Simulation summary

Crystal & Symmetry & System & Theory & Result \\
\hline
(11-20) 4H-gallium mononitride surface & - & - & DFT-r2SCAN & valence band maximum below the vacuum level 5.96 eV \\
Bi$_2$Ge$_3$Se$_6$ & Cm & - & DFT-HSE06 & calculated smallest direct gap 0.71 eV \\
CuAuAs$_2$Te$_2$ & Cc & - & DFT-r2SCAN & crystal density 7.31 g/cm^3; energy above the lowest-energy combination of other phases 39 meV per atom; atomization energy per atom 2.96 eV atom⁻¹ \\
Zr$_5$BrCl$_3$ & P3m1 & - & DFT-r2SCAN & formation enthalpy -1.25 eV atom⁻¹ \\
Mg$_3$VO$_4$ & Pm-3m & temperature: 300 & Boltzmann equation in r2SCAN+U & mean phonon Γ/ω at 300 K (r2SCAN+U BTE) 0.68 %; wave-like tunneling fraction of the lattice thermal conductivity at 300 K from the Boltzmann transport equation with r2SCAN+U 1.30 % \\
(111) CaNi$_2$O$_4$ surface & Pnma & - & DFT-r2SCAN & specific surface energy 1.31 J m⁻² \\
YGaPb$_8$ & Cmmm & - & DFT-r2SCAN & highest Γ-point phonon frequency without LO–TO splitting 132 cm⁻¹; lowest optic-mode frequency ω$_{opt}$,min -14 cm⁻¹ \\
Rb$_2$PdTe & Cmcm & - & DFT-HSE06 & magnetization M 0.00 μ_B/atom \\